Calculations on Ca4Ni3Bi8 [P-4m2] with HISS yield an electronic density of states near the Fermi level (within about 0.4 eV) of 0.512 states/eV per atom. Calculations on Hf2STe3 [C2/m] with r2SCAN+D3(BJ) yield an electronic density of states near the Fermi level (within about 0.4 eV) of 0.164 states/eV per atom. With r2SCAN, we obtain for As substituting for P in LiEuPSe4 [Ama2] (16.7% As) an electronic density of states near the Fermi level (within about 0.4 eV) of 1.192 states/eV per atom, a spin polarization near the Fermi level of 96.25 %, a total spin magnetic moment of the cell of 41.79 Bohr magnetons and a largest on-site spin moment of 6.874 Bohr magnetons. Calculations on V2NAs [P6_3/mmc] with PBEsol yield an electronic density of states near the Fermi level (within about 0.4 eV) of 0.747 states/eV per atom. Calculations on CaPt2AuO6 [C2/m] with LDA yield an electronic density of states near the Fermi level (within about 0.4 eV) of 0.287 states/eV per atom. Calculations on Ti6Ga2N [P4/mmm] with r2SCAN-L yield an electronic density of states near the Fermi level (within about 0.4 eV) of 1.066 states/eV per atom. With HISS, we obtain for Be12Mo [I4/mmm] an electronic density of states near the Fermi level (within about 0.4 eV) of 0.117 states/eV per atom. With HSE06, we obtain for PtPdAl [Pnma] an electronic density of states near the Fermi level (within about 0.4 eV) of 0.267 states/eV per atom. Calculations on a Nb_Co center in V3Co [Pm-3n] (on 1 of 8 sublattice sites) with r2SCAN+SOC yield an electronic density of states near the Fermi level (within about 0.4 eV) of 0.929 states/eV per atom. Calculations on Ir5GaAl4 [P4/mmm] with r2SCAN+SOC yield an electronic density of states near the Fermi level (within about 0.4 eV) of 0.354 states/eV per atom. With r2SCAN, we obtain for Sn substituting for Sb (4-fold site) in Y2Ni4GeSb3 [P-4m2] (1 in 12) an electronic density of states near the Fermi level (within about 0.4 eV) of 0.460 states/eV per atom. Calculations on HfTi7N8 [C2/m] with PBEsol yield an electronic density of states near the Fermi level (within about 0.4 eV) of 0.408 states/eV per atom. With r2SCAN, we obtain for a V_Ir^{0} center (site 3 of 3) in La4Ir3Cu [Pmm2] (32 atoms per supercell) an electronic density of states near the Fermi level (within about 0.4 eV) of 0.598 states/eV per atom. With HSE06, we obtain for Sn substituting for Al in YAu2Al3 [P6/mmm] (1 in 18) an electronic density of states near the Fermi level (within about 0.4 eV) of 0.251 states/eV per atom. With PBEsol, we obtain for a V_Ba^{0} center in Ba4SrSn3O12 [Im-3m] (40 atoms per supercell) an electronic density of states near the Fermi level (within about 0.4 eV) of 0.866 states/eV per atom. With PBEsol, we obtain for an Al_Sn center in La3Pd2NiSn3 [P31m] (on 1 of 9 sublattice sites) an electronic density of states near the Fermi level (within about 0.4 eV) of 0.410 states/eV per atom.